DFT results

| crystal | space group | case | method | remark | result |
|---|---|---|---|---|---|
| Ta2Zr2Ru | #139 | on the lattice of Ta2Nb2Ru | hybrid DFT (HSE06) | - | electronic DOS in a window of about ±0.2 eV centered on the Fermi energy 0.794 states/eV per atom |
| Pd5Ag3 | #65 | - | LDA (VWN) | - | electronic DOS in a window of about ±0.2 eV centered on the Fermi energy 0.859 states/eV per atom |
| La2PTe | #166 | on the lattice of La2AsTe | DFT (r2SCAN) | - | electronic DOS in a window of about ±0.2 eV centered on the Fermi energy 0.465 states/eV per atom; mean Fermi velocity ⟨vF⟩ 4.896 10⁵ m/s; ħω_p (directional average) 3.274 eV; in-plane Drude plasma frequency 3.546 eV; Drude plasma frequency for light polarized along c 2.646 eV; direction-averaged ρλ 24.54 10⁻¹⁶ Ω m² |
| cobalt distannide (CoSn2) | #140 | - | DFT (r2SCAN) | - | electronic DOS in a window of about ±0.2 eV centered on the Fermi energy 0.450 states/eV per atom; ħω_p (directional average) 4.667 eV; in-plane Drude plasma frequency 5.021 eV; Drude plasma frequency for light polarized along c 3.861 eV; direction-averaged ρλ 13.96 10⁻¹⁶ Ω m²; ρλ perpendicular to the c-axis 12.14 10⁻¹⁶ Ω m² |
| Mg3Ru2Ag | P4/mmm | - | r2SCAN+rVV10 | - | electronic DOS in a window of about ±0.2 eV centered on the Fermi energy 0.399 states/eV per atom; spin polarization P close to the Fermi level -11.52 %; maximum site-projected spin moment 0.968 μB |
| Ga2At3 | #141 | - | DFT (r2SCAN) | doubtful: the k-mesh, or the interpolation on it, may be too coarse | electronic DOS in a window of about ±0.2 eV centered on the Fermi energy 0.138 states/eV per atom |
| Ta2ZrSi6 | #21 | - | hybrid DFT (HSE06) | - | electronic DOS in a window of about ±0.2 eV centered on the Fermi energy 0.176 states/eV per atom |
| BaCaSr4In2O2 | I4/mmm | - | DFT (PBEsol) | - | electronic DOS in a window of about ±0.2 eV centered on the Fermi energy 0.805 states/eV per atom |
| Ti4CuAg | #123 | on the lattice of Ti4AuAg | AM05 | - | electronic DOS in a window of about ±0.2 eV centered on the Fermi energy 0.698 states/eV per atom |
| ordered Sr0.5Ca0.5Mg2SiSn | #38 | - | HSE12 | - | electronic DOS in a window of about ±0.2 eV centered on the Fermi energy 0.200 states/eV per atom |
| HfMoSi2C4 | #156 | -2% biaxial strain in the (0001) plane | hybrid DFT (HSE06) | doubtful: the average over energy may be far from the value at the Fermi level itself, and can even change the other way | electronic DOS in a window of about ±0.2 eV centered on the Fermi energy 0.359 states/eV per atom |
| BaPdGeSi2 | #107 | - | DFT (PBEsol) | - | electronic DOS in a window of about ±0.2 eV centered on the Fermi energy 0.336 states/eV per atom; Hill shear modulus 49.26 GPa; E_VRH 124.1 GPa; C11 148.6 GPa; C12 55.28 GPa; C13 56.59 GPa |
| NbCuZn2 | P4/mmm | - | DFT (r2SCAN) | - | electronic DOS in a window of about ±0.2 eV centered on the Fermi energy 0.370 states/eV per atom; mean Fermi velocity ⟨vF⟩ 6.666 10⁵ m/s; ħω_p (directional average) 6.149 eV; in-plane Drude plasma frequency 6.735 eV; Drude plasma frequency for light polarized along c 4.767 eV; direction-averaged ρλ 10.53 10⁻¹⁶ Ω m² |
| Sr2RuAuSi2 | #115 | - | mBEEF | - | electronic DOS in a window of about ±0.2 eV centered on the Fermi energy 0.339 states/eV per atom |
| HfCu | #51 | on the lattice of HfPd | HSE03+SOC | - | electronic DOS in a window of about ±0.2 eV centered on the Fermi energy 1.052 states/eV per atom; mean Fermi velocity ⟨vF⟩ 2.483 10⁵ m/s |
| SnMoS3Te | #156 | - | DFT (LDA) | - | electronic DOS in a window of about ±0.2 eV centered on the Fermi energy 0.149 states/eV per atom |
| A15 Nb3Sn | Pm-3n | - | rSCAN | - | electronic DOS in a window of about ±0.2 eV centered on the Fermi energy 1.393 states/eV per atom |
| WCl3 | R-3c | - | DFT (LDA) | doubtful: a missing or small moment may come from starting with too little spin, or none | electronic DOS in a window of about ±0.2 eV centered on the Fermi energy 0.725 states/eV per atom |
| MgGa3O | Pm-3m | - | DFT (PBEsol) | - | electronic DOS in a window of about ±0.2 eV centered on the Fermi energy 0.438 states/eV per atom |
| MgYZn2Al | I-4m2 | on the lattice of MgYZn2In | DFT (PBEsol) | - | electronic DOS in a window of about ±0.2 eV centered on the Fermi energy 0.504 states/eV per atom |
| AuPt2Zn | #119 | - | DFT (LDA) | - | electronic DOS in a window of about ±0.2 eV centered on the Fermi energy 0.532 states/eV per atom; mean Fermi velocity ⟨vF⟩ 4.588 10⁵ m/s |
| Na2MgSbH | #123 | - | vdW-DF2 | - | electronic DOS in a window of about ±0.2 eV centered on the Fermi energy 0.171 states/eV per atom |
| NbNiPt | #15 | +3% biaxial strain in the (001) plane | DFT (PBEsol) | - | electronic DOS in a window of about ±0.2 eV centered on the Fermi energy 0.708 states/eV per atom; elastic strain energy 34.54 meV per atom; mean in-plane stress (negative in compression) 12.13 GPa |
| La3CoSn | Pm-3m | -1.6% biaxial strain in the (111) plane | DFT (LDA) | - | electronic DOS in a window of about ±0.2 eV centered on the Fermi energy 0.750 states/eV per atom; elastic strain energy 5.316 meV per atom; mean in-plane stress (negative in compression) -1.930 GPa |